Computed values

compound; symmetry; theory; calculated minimum direct band gap [eV]
BeZn3Se4; P-43m; HSE06; 3.05